{"compound": "triclinic Ag₈Sb₅As₃S₁₆", "space_group": "P1", "method": "HSE06", "calculated minimum direct band gap [eV]": 1.89, "calculated E_g (with SOC) [eV]": 1.82, "calculated lowest direct bandgap including spin-orbit interaction [eV]": 1.87}
{"compound": "cubic Li₆ZnI₈", "space_group": "Fm3̄m", "method": "HSE06", "calculated band gap [eV]": 3.09}